DFT results

* intermetallic Sc5Ru4Pt (space group #123): r²SCAN CIELAB lightness 71, a* coordinate in CIELAB color space -2, CIELAB yellow-blue coordinate b* 3, C* (CIELAB color) 4
* neodymium nickel silicide NdNi4Si (space group #65): r²SCAN CIELAB lightness 82, a* coordinate in CIELAB color space 1, CIELAB yellow-blue coordinate b* 6, C* (CIELAB color) 6
* intermetallic PdPtAgSn (space group #216): r²SCAN CIELAB lightness 76, a* coordinate in CIELAB color space -1, CIELAB yellow-blue coordinate b* 21, C* (CIELAB color) 22
* Ni3As2 (space group Ibam): r²SCAN CIELAB lightness 81, a* coordinate in CIELAB color space -1, CIELAB yellow-blue coordinate b* 1, C* (CIELAB color) 2